Simulation summary

When the (110) surface of HfRh3 in Pm-3m (ending in half a plane of Rh over HfRh) is calculated with DFT (r2SCAN), the surface energy is 2.54 J/m2.
We ran r2SCAN+U on the (112) surface of CuNiCr2O8 in C2/m (ending in O over 2 O, O and Cr) and found that its surface energy is 0.50 J/m2.
We ran DFT (r2SCAN) on the (101) facet of AsCoLaN in P4/nmm (La termination above Co) and found that its surface energy is 1.40 J/m2.
When the (100) facet of intermetallic NdNiGa2 in Cmmm (NdNiGa2 termination above NdNiGa2) is calculated with DFT (r2SCAN), the surface energy is 1.44 J/m2.